Formula	System	Method	Remark	lg of the uptake rate on surface-oxidised Cu relative to that on SiO2, at 250 °C	lg of the uptake rate on surface-oxidised Cu relative to that on SiO2, at 350 °C
Cu2O(100) model of Cu native oxide with 5.6 bridging OH nm⁻² compared with amorphous SiO2 with 4.1 OH nm⁻²	initial uptake of dichlorobis(cyclopentadienyl)hafnium with no inhibitor, at 10 Pa precursor	transition-state theory on optB88-vdW//r2SCAN+rVV10 (no better than guessing on published processes)	r2SCAN+rVV10 missed its lab check on sticking probabilities; first steps on ideal surfaces, not a film's selectivity; one patch of a glass that a learned potential made; the reference surface relaxed to a lower form; the slab has a lower form; this approach missed its lab check on selectivity; uptake on SiO2 may be too low	1.9	2.1